DFT results

Crystal	Space group	Case	Theory	Remark	Result
8H-zinc sulfide	-	Va(S) center, 2b position, fractional coordinates 1/3, 2/3, 0.47	r²SCAN with HSE06 band edges	further charges may be stable	(2+/0) defect level above the top of the valence band 1.61 eV; (2+/0) defect level below the bottom of the conduction band 1.78 eV; (0/2-) defect level above the top of the valence band 2.93 eV; (0/2-) defect level below the bottom of the conduction band 0.45 eV
Ni2AlO4(110) slab	No. 227	outermost layer half a layer of NiO2, subsurface NiAlO2	r2SCAN	-	magnetic moment within the atomic spheres of the uppermost Ni atoms 1.34 μB
Tm2Pt	Pnma	(100) surface, ending in Tm over Tm and Pt	r2SCAN	-	workfunction 2.79 eV
Nb4RhPt3(20-1) slab	No. 12	outermost layer half a layer of Pt, subsurface Nb, Pt, Nb and Rh	r2SCAN	-	out-of-plane displacement of outer platinum atoms (positive away from the slab centre) -0.17 Å
Si0.745Ge0.255	No. 227	random-alloy phase	r2SCAN	-	ΔE_f 0.01 eV atom⁻¹
Zr3TiO8	No. 121	Ti(i) center	HSE06	further charges may be stable	(5+/4+) defect level above the top of the valence band 0.84 eV; (5+/4+) defect level below the bottom of the conduction band 4.29 eV; (4+/3+) defect level above the top of the valence band 3.21 eV; (4+/3+) defect level below the bottom of the conduction band 1.92 eV; (3+/2+) defect level above the top of the valence band 3.50 eV; (3+/2+) defect level below the bottom of the conduction band 1.63 eV
NaBS2O8	No. 13	F(O) center, Wyckoff position 4g (0.16, 0.15, 0.99)	r²SCAN with HSE06 band edges	-	ZPL position for electron capture by a center of charge 0 3.57 eV; reorganisation energy λ for electron capture by a centre of charge 0 2.02 eV; average vibrational quantum for electron capture by a centre of charge 0 83 meV; lower bound to the Huang-Rhys S factor for electron capture at a centre in charge state 0 24.4; classical barrier for electron capture by multiphonon emission at a center of charge 0 0.30 eV; emission peak energy for radiative electron capture in charge state 0 1.55 eV
chalcopyrite BeSiP2(101) slab	-	outermost layer half a layer of P, subsurface Be	r2SCAN	-	energy of the lowest unoccupied surface state below the CBM 0.38 eV; isotropic surface stress f (tensile positive) 3.3 N/m
monoclinic hafnium oxide	No. 14	(S(O)–Cu(i)) defect complex	PBE0	S_O–Cu_i(+6) may not be converged; a level of S_O–Cu_i may be missing	complex binding energy ((S(O)-Cu(i)) (q = +6) from S(O) (q = +4) + Cu(i) (q = +2), positive = bound) -1.39 eV
strontium metaborate	No. 60	Ge(B) center	r²SCAN with HSE06 band edges	further charges may be stable	ZPL position for electron capture by a center of charge +1 3.60 eV; reorganisation energy λ for electron capture by a centre of charge +1 2.93 eV; average vibrational quantum for electron capture by a centre of charge +1 39 meV; lower bound to the Huang-Rhys S factor for electron capture at a centre in charge state +1 74.3; classical barrier for electron capture by multiphonon emission at a center of charge +1 0.04 eV
CrMnAs	P4/nmm	(001) surface, ending in Mn over As	r2SCAN	-	out-of-plane displacement of outer manganese atoms (positive away from the slab centre) -0.17 Å
MoNiP2	P63/mmc	(0001) surface, ending in Ni over P	r2SCAN	-	workfunction 4.73 eV